## amorphous Si3N4 with 4.3 NH2 and 4.3 NH per nm², reaction RuCpEt(CO)2 → RuC9H10O2* (in which the surface's Si-N bond parts; RuCpEt(CO)2 = dicarbonyl(cyclopentadienyl)(ethyl)ruthenium) at a full inhibitor layer of acetic acid (bound by AcOH + NH2* → C2H3O2* + NH3; 4.3 per nm²), 1.16 nm² cell, gas at 10 Pa
transition-state theory on rev-vdW-DF2//r2SCAN+rVV10 results
remark: not checked against measurements; its edge-sharing tetrahedra may be unusually reactive; one patch of a glass that a learned potential made; the slab has a lower form; with estimated vibrations
activation energy for reaction out of the adsorbed state from the Arrhenius equation at 250 °C: 1.71 eV
base-10 logarithm of the unimolecular rate constant from the adsorbed state in s⁻¹ at 250 °C: -6.1
log10 of the backward rate constant (s⁻¹) at 250 °C: -0.2
log10(r_fwd / s⁻¹) per site at 250 °C, reverse reaction neglected: -14.0

## methylated amorphous SiO2 (a model of SiOCH), with 2.8 Si-CH3 and 1.4 OH per nm², reaction Ru(PhEt)(Et-chd) → Ru(PhEt)* + Et-chd (Ru(PhEt)(Et-chd) = (1-ethyl-1,4-cyclohexadiene)(ethylbenzene)ruthenium), 1.45 nm² cell, gas at 10 Pa
transition-state theory on rev-vdW-DF2//r2SCAN+rVV10 results
remark: this method missed its lab check on sticking probabilities; a lower path may exist; an upper limit; from a constrained structure, not a true saddle; one patch of a glass that a learned potential made; the slab may have a lower form; with estimated vibrations
activation energy for reaction out of the adsorbed state from the Arrhenius equation at 250 °C: 1.89 eV
base-10 logarithm of the unimolecular rate constant from the adsorbed state in s⁻¹ at 250 °C: -6.2
log10 of the reactive uptake coefficient at 250 °C: -18.3